Relaxed structures from a DFT study of P on Te's site next to a vacancy of Te in ZnTe (F-43m)

They can include metastable forms, forms that only their symmetry keeps from distorting, and reference structures, such as a clean host or a free molecule. Many lattices were held, and may come from another functional. Learned potentials proposed many of the starting structures, and made any amorphous part.

A supercell with the defect (1 P, 30 Te and 32 Zn atoms, charge +1), relaxed in r2SCAN:
63
Lattice="0 0 12.2279 0 12.2279 0 -12.2279 0 0" pbc="T T T"
Zn -6.084 0.065 0.009
Zn -9.235 9.141 0.01
Zn -2.849 3.18 0.212
Zn -0.125 5.906 0.211
Te -10.719 1.549 1.537
Te -4.537 1.556 1.517
P -1.473 4.529 1.508
Te -10.728 7.594 1.516
Te -7.672 10.73 1.483
Te -7.656 4.546 1.571
Te -1.49 10.712 1.572
Zn -0.133 3.192 2.878
Zn -9.208 0.038 3.059
Zn -3.054 0.055 3.057
Zn -6.072 3.017 3.063
Zn -9.227 6.111 3.057
Zn -12.187 9.128 3.064
Zn -2.548 5.606 3.193
Zn -6.484 9.541 3.419
Te -7.633 1.523 4.588
Te -1.493 1.552 4.555
Te -10.721 4.551 4.556
Te -4.553 4.587 4.558
Te -7.652 7.592 4.615
Te -1.528 7.609 4.561
Te -10.694 10.691 4.588
Te -4.534 10.709 4.615
Zn -6.11 0.021 6.132
Zn -0.003 0.015 6.102
Zn -3.032 3.043 6.099
Zn -9.184 3.059 6.102
Zn -12.213 6.088 6.102
Zn -6.07 6.094 6.134
Zn -3.036 9.127 6.135
Zn -9.192 9.167 6.132
Te -10.694 1.523 7.643
Te -4.565 1.531 7.638
Te -7.627 4.573 7.645
Te -1.515 4.571 7.648
Te -10.702 7.623 7.639
Te -7.638 10.695 7.641
Te -1.516 10.684 7.646
Te -4.566 7.622 7.655
Zn -6.103 9.16 9.127
Zn -9.174 0.003 9.165
Zn -3.026 0.035 9.164
Zn -12.215 3.045 9.188
Zn -6.083 3.048 9.169
Zn -9.206 6.083 9.163
Zn -3.048 6.105 9.165
Zn -12.219 9.142 9.17
Te -7.633 1.528 10.694
Te -1.532 1.552 10.735
Te -4.491 4.523 10.734
Te -10.724 4.59 10.733
Te -1.467 7.549 10.733
Te -7.662 7.667 10.678
Te -10.699 10.691 10.695
Te -4.61 10.718 10.679
Zn -6.454 5.729 11.857
Zn -2.673 9.51 11.859
Zn -12.204 0.031 12.216
Zn -9.203 3.032 12.213

A supercell with the defect (1 P, 30 Te and 32 Zn atoms, charge +1), relaxed in HSE06:
63
Lattice="0 0 12.2279 0 12.2279 0 -12.2279 0 0" pbc="T T T"
Zn -6.084 0.063 0.012
Zn -9.234 9.141 0.011
Zn -2.853 3.178 0.209
Zn -0.12 5.911 0.208
Te -10.72 1.548 1.537
Te -4.54 1.557 1.516
P -1.478 4.536 1.508
Te -10.728 7.598 1.516
Te -7.672 10.729 1.481
Te -7.655 4.548 1.572
Te -1.491 10.712 1.573
Zn -0.134 3.191 2.875
Zn -9.209 0.037 3.058
Zn -3.054 0.056 3.056
Zn -6.073 3.017 3.067
Zn -9.227 6.111 3.056
Zn -12.188 9.13 3.067
Zn -2.564 5.622 3.192
Zn -6.474 9.532 3.41
Te -7.634 1.522 4.588
Te -1.492 1.551 4.554
Te -10.722 4.549 4.554
Te -4.557 4.589 4.562
Te -7.652 7.589 4.614
Te -1.531 7.614 4.563
Te -10.693 10.691 4.589
Te -4.532 10.708 4.614
Zn -6.107 0.019 6.132
Zn -0.002 0.014 6.103
Zn -3.031 3.041 6.099
Zn -9.185 3.059 6.102
Zn -12.211 6.087 6.099
Zn -6.072 6.092 6.138
Zn -3.035 9.128 6.138
Zn -9.19 9.165 6.133
Te -10.694 1.523 7.643
Te -4.565 1.531 7.637
Te -7.628 4.573 7.647
Te -1.514 4.57 7.646
Te -10.702 7.622 7.636
Te -7.636 10.694 7.64
Te -1.516 10.685 7.647
Te -4.567 7.623 7.655
Zn -6.102 9.159 9.13
Zn -9.172 0.002 9.164
Zn -3.027 0.035 9.163
Zn -12.215 3.043 9.191
Zn -6.083 3.047 9.17
Zn -9.206 6.083 9.162
Zn -3.046 6.103 9.163
Zn -12.217 9.14 9.169
Te -7.633 1.527 10.694
Te -1.536 1.551 10.735
Te -4.49 4.522 10.731
Te -10.723 4.593 10.734
Te -1.465 7.547 10.73
Te -7.662 7.669 10.678
Te -10.699 10.69 10.694
Te -4.612 10.718 10.68
Zn -6.444 5.738 11.866
Zn -2.68 9.5 11.866
Zn -12.203 0.03 12.214
Zn -9.202 3.032 12.213

A supercell with the defect (1 P, 30 Te and 32 Zn atoms, charge +1), relaxed in PBEsol:
63
Lattice="0 0 12.2279 0 12.2279 0 -12.2279 0 0" pbc="T T T"
Zn -6.085 0.066 0.01
Zn -9.236 9.142 0.009
Zn -2.851 3.178 0.212
Zn -0.122 5.908 0.212
Te -10.721 1.55 1.535
Te -4.537 1.558 1.518
P -1.466 4.522 1.511
Te -10.729 7.595 1.517
Te -7.683 10.74 1.483
Te -7.665 4.537 1.57
Te -1.48 10.721 1.571
Zn -0.128 3.185 2.884
Zn -9.212 0.041 3.06
Zn -3.054 0.055 3.056
Zn -6.072 3.018 3.066
Zn -9.226 6.112 3.056
Zn -12.189 9.128 3.067
Zn -2.537 5.594 3.21
Zn -6.502 9.56 3.436
Te -7.635 1.524 4.589
Te -1.492 1.55 4.555
Te -10.721 4.549 4.555
Te -4.55 4.577 4.57
Te -7.659 7.592 4.624
Te -1.519 7.606 4.571
Te -10.696 10.693 4.589
Te -4.534 10.716 4.624
Zn -6.111 0.023 6.134
Zn -0.002 0.014 6.102
Zn -3.027 3.038 6.104
Zn -9.185 3.059 6.102
Zn -12.208 6.084 6.104
Zn -6.07 6.092 6.137
Zn -3.035 9.126 6.137
Zn -9.195 9.168 6.134
Te -10.695 1.524 7.642
Te -4.565 1.532 7.637
Te -7.629 4.571 7.645
Te -1.511 4.568 7.649
Te -10.703 7.623 7.637
Te -7.639 10.696 7.64
Te -1.514 10.686 7.645
Te -4.564 7.621 7.657
Zn -6.103 9.16 9.126
Zn -9.174 0.004 9.162
Zn -3.024 0.039 9.158
Zn -12.214 3.043 9.189
Zn -6.086 3.046 9.167
Zn -9.21 6.08 9.158
Zn -3.045 6.102 9.166
Zn -12.216 9.143 9.167
Te -7.635 1.527 10.692
Te -1.533 1.555 10.734
Te -4.49 4.512 10.727
Te -10.727 4.59 10.733
Te -1.455 7.548 10.727
Te -7.673 7.667 10.667
Te -10.698 10.693 10.692
Te -4.61 10.73 10.668
Zn -6.474 5.711 11.837
Zn -2.655 9.531 11.838
Zn -12.2 0.034 12.21
Zn -9.205 3.03 12.21

A supercell with the defect (1 P, 30 Te and 32 Zn atoms, charge +1), relaxed in RPBE:
63
Lattice="0 0 12.2279 0 12.2279 0 -12.2279 0 0" pbc="T T T"
Zn -6.088 0.07 0.006
Zn -9.24 9.145 0.005
Zn -2.849 3.178 0.209
Zn -0.121 5.908 0.209
Te -10.723 1.552 1.539
Te -4.538 1.56 1.512
P -1.482 4.54 1.503
Te -10.73 7.596 1.512
Te -7.665 10.723 1.469
Te -7.646 4.556 1.582
Te -1.498 10.703 1.583
Zn -0.141 3.199 2.879
Zn -9.202 0.03 3.05
Zn -3.054 0.059 3.057
Zn -6.074 3.013 3.069
Zn -9.23 6.112 3.056
Zn -12.184 9.13 3.07
Zn -2.591 5.648 3.157
Zn -6.436 9.493 3.366
Te -7.633 1.518 4.588
Te -1.489 1.555 4.554
Te -10.725 4.546 4.553
Te -4.563 4.6 4.552
Te -7.64 7.579 4.604
Te -1.543 7.619 4.552
Te -10.689 10.69 4.589
Te -4.521 10.696 4.603
Zn -6.1 0.009 6.12
Zn -0.004 0.011 6.102
Zn -3.037 3.05 6.091
Zn -9.182 3.06 6.102
Zn -12.22 6.093 6.092
Zn -6.072 6.091 6.142
Zn -3.034 9.127 6.142
Zn -9.181 9.157 6.121
Te -10.696 1.525 7.642
Te -4.565 1.53 7.636
Te -1.514 4.571 7.645
Te -10.701 7.622 7.636
Te -7.638 10.695 7.633
Te -7.627 4.572 7.651
Te -4.565 7.622 7.66
Te -1.516 10.684 7.651
Zn -6.107 9.164 9.125
Zn -9.174 0.003 9.161
Zn -3.034 0.027 9.171
Zn -12.216 3.045 9.191
Zn -6.076 3.057 9.178
Zn -9.198 6.089 9.171
Zn -3.045 6.101 9.166
Zn 0 9.133 9.178
Te -7.637 1.534 10.691
Te -1.54 1.552 10.737
Te -4.479 4.525 10.746
Te -10.724 4.597 10.736
Te -1.469 7.537 10.745
Te -7.653 7.677 10.688
Te -10.705 10.694 10.691
Te -4.621 10.71 10.689
Zn -6.405 5.777 11.905
Zn -2.72 9.464 11.905
Zn -12.214 0.024 12.22
Zn -9.195 3.043 12.219
